First-principles data

beta-Ga2O3, pair made of a Mg-on-Ga substitution and a C-on-O substitution, charge +2, spin 1/2, on the O site with 3 Ga at a mean 1.91 Å and the Ga site with 6 O at a mean 2.00 Å, about C1 symmetry, nucleus: Ga with 3 O at 1.81 to 1.86 Å and 1 C at 2.01 Å, 2.01 Å from the atom with the most spin; r2SCAN on HSE06 geometries (remark: the isotropic part lacks core polarization; in a test radical the isotropic part was over 25% off the all-electron value); A_iso(⁶⁹Ga) 41.8 MHz; dipolar hyperfine coupling T(⁶⁹Ga) (A∥ = A_iso + 2T) 15.3 MHz
wurtzite GaN (P63mc), pair made of a Mn-on-Ga substitution and an Al-on-Ga substitution, charge 0, spin 2, about Cs symmetry, nucleus: Ga with 4 N at 1.92 to 1.95 Å, 3.22 Å from the atom with the most spin, mean of 2 alike; r2SCAN on HSE06 geometries (remark: the isotropic part lacks core polarization; in a test radical the isotropic part was over 25% off the all-electron value); A_iso(⁶⁹Ga) 17.2 MHz; dipolar hyperfine coupling T(⁶⁹Ga) (A∥ = A_iso + 2T) 1.02 MHz